Within DFT-PBEsol, FeNiB2 (Amm2) (+1% uniaxial strain along [010]) is found to have a magnetic moment of 0.24 μB per atom.
Experiment gives Fe (Im-3m) a saturation moment per atom of 2.2 μB (bcc). Within DFT-PBE, bcc Fe (Im-3m) is found to have a magnetic moment of 2.19 μB per atom.
Within DFT (LDA), V2NbHfO8 (P2/m) (under biaxial strain of +1.5% in the (001) plane) is found to have a magnetic moment of 0.25 μB per atom.
Within DFT-PBE, MnSe (Pmc21) (ε = -3% along [100], all other strain components zero) is found to have a magnetic moment of 0.00 μB per atom.
Experiment gives FeCo (ordered CsCl type, Pm-3m) a saturation moment per atom of 2.5 μB (298 K, atomically ordered, approximate value). Within LAK, FeCo (Cmmm) is found to have a magnetic moment of 2.34 μB per atom.
Within rVV10, SnCdCu2O4 (P4mm) (remark: doubtful) is found to have a magnetic moment of 0.04 μB per atom.
CoFeB2 (Pmn21) was studied in DFT-PBE, where its magnetic moment equals 0.28 μB per atom.
Within DFT-PBEsol, FeO (Fm-3m) (+4.5% uniaxial strain along [111], other dimensions held) is found to have a magnetic moment of 2.00 μB per atom.
Within DFT-PBE, Sn2FeMn5 (Amm2) (+2.4% biaxial strain in (010), no Poisson relaxation) is found to have a magnetic moment of 1.39 μB per atom.
MnCoPdNi (Pmmm) (-1% biaxial strain in the (100) plane) was studied in DFT-PBE, where its magnetic moment equals 1.53 μB per atom.
Within DFT-PBE, CoIr2 (P-3m1) (+2% biaxial strain in the (0001) plane) is found to have a magnetic moment of 0.54 μB per atom.
Within PBE+U, V2MnSr3O9 (P1) is found to have a magnetic moment of 0.33 μB per atom.
Ga3Er (Pm-3m) (pressurized to 10 GPa) was studied in DFT-PBEsol, where its magnetic moment equals 0.61 μB per atom.
Within DFT-r2SCAN, MnTe (Fm-3m) (remark: not the ground state) is found to have a magnetic moment of 2.38 μB per atom.
Within PW91, Co4Al3Fe (P4/mmm) (+2% biaxial strain in the (100) plane) is found to have a magnetic moment of 0.67 μB per atom.
Within SCAN, Mn2BiSbO6 (Cm) is found to have a magnetic moment of 0.80 μB per atom.
Experiment gives unstrained MnSi (P213) a saturation moment per atom of 0.2 μB (magnetization measurement). B20 MnSi (P213) (under biaxial strain of +2% in the (111) plane) was studied in DFT-PBE, where its magnetic moment equals 0.50 μB per atom.
Within DFT-r2SCAN, NbCoAgO4 (P4322) is found to have a magnetic moment of 0.00 μB per atom.
In experiments on unstrained MnAs (NiAs type, P63/mmc), the saturation moment per atom is 1.7 μB (0 K). MnAs (Pnma) (under biaxial strain of -0.5% in the (001) plane) was studied in DFT (LDA), where its magnetic moment equals 0.85 μB per atom.
VF2 (P42/mnm) was studied in r²SCAN0, where its magnetic moment equals 1.00 μB per atom.
Within DFT-PBE, CrPdO2 (C2/m) (under uniaxial strain of +3% in the [010] direction) is found to have a magnetic moment of 0.00 μB per atom.
Within WC, Sn2FeNbO6 (P4/mmm) (at 1.5 GPa) is found to have a magnetic moment of 0.35 μB per atom.
MnZnO3 (I4/mcm) was studied in DFT-HSE06, where its magnetic moment equals 0.00 μB per atom.
CuMnO2 (P-1) (at 2.5 GPa) was studied in DFT-PBEsol, where its magnetic moment equals 0.00 μB per atom.
Experiment gives Fe2MnO4 (Fd-3m) a saturation moment per atom of 0.657 μB (spinel). spinel Fe2MnO4 was studied in PBE+U, where its magnetic moment equals 0.71 μB per atom.
MnCdSeTe (R3m) (ε = +2% along [0001], all other strain components zero) was studied in SCAN (remark: not the ground state), where its magnetic moment equals 1.25 μB per atom.
In the lab, Co (Im-3m) shows a saturation moment per atom of 1.41 μB (bcc). bcc Co was studied in DFT-PBE, where its magnetic moment equals 1.75 μB per atom.
NiPSe3 (R3) (under biaxial strain of -0.75% in the (0001) plane) was studied in DFT (LDA), where its magnetic moment equals 0.00 μB per atom.
Within DFT-PBE, Co2Pd (P-3m1) is found to have a magnetic moment of 1.26 μB per atom.
Within DFT-PBEsol, Ti2TaVSe8 (Cmm2) is found to have a magnetic moment of 0.13 μB per atom.
Within DFT-PBE, Co4WNb (F-43m) is found to have a magnetic moment of 0.14 μB per atom.
Within PBE+D3(BJ), NiZnNBr (R3m) (remark: not the ground state) is found to have a magnetic moment of 0.46 μB per atom.